Crystal	System	Theory	Remark	Standard reduction potential vs SHE [V]
aqueous half-reaction [Ce(C5H7O2)(H2O)6]³⁺ + H2O + e⁻ ⇌ [Ce(C5H7O2)(H2O)7]²⁺	ligand, in any protonation state: acetylacetonate	ωB97M-V/SMD//B3LYP-D4 with no outer waters and a literature proton hydration energy	this method missed its lab check; the method's mean absolute error on like measurements is 0.49 V	2.16
aqueous half-reaction [WOF₄(H₂O)] + e⁻ ⇌ [WOF₄(H₂O)]⁻	-	PBE0-D3(BJ)/SMD//B3LYP-D4 with no outer waters and a literature proton hydration energy	the same calculation in ωB97M-V/SMD missed its lab check; the method's mean absolute error on like measurements is 0.38 V	-0.11
the aqueous half-reaction [VF5(H2O)] + e⁻ ⇌ [VF5(H2O)]⁻	-	ωB97M-V/C-PCM//B3LYP-D4 with no outer waters and a literature proton hydration energy	the same calculation in ωB97M-V/SMD missed its lab check	2.64
the aqueous half-reaction [CuF(H2O)5]²⁺ + e⁻ ⇌ [CuF(H2O)5]⁺	-	PBE0-D3(BJ)/SMD//B3LYP-D4 with 12 explicit outer waters	the method's mean absolute error on like measurements is 0.19 V; a species often fell apart among outer waters	2.64
monoanion/dianion couple of [NiF₄(H₂O)₂] in water	-	LC-ωPBE-D3(BJ)/SMD//B3LYP-D4 with no outer waters and a literature proton hydration energy	the same calculation in ωB97M-V/SMD missed its lab check; the method's mean absolute error on like measurements is 0.44 V; a species may have a lower form	1.37
the aqueous half-reaction [Cu(NH3)5(H2O)]³⁺ + e⁻ ⇌ [Cu(NH3)5]²⁺ + H2O	-	LC-ωPBE-D3(BJ)/SMD//B3LYP-D4 with no outer waters and a literature proton hydration energy	the same calculation in ωB97M-V/SMD missed its lab check; the method's mean absolute error on like measurements is 0.44 V	2.36
[Ni(HO₂)(H₂O₂)(O₂)(H₂O)₃]/[Ni(HO₂)₃(H₂O)₃]⁻ couple in aqueous solution	ligand, in any protonation state: peroxide	ωB97M-V/C-PCM//B3LYP-D4 with no outer waters and a literature proton hydration energy	the same calculation in ωB97M-V/SMD missed its lab check; a ligand is largely a radical, so the oxidation state is only formal	0.05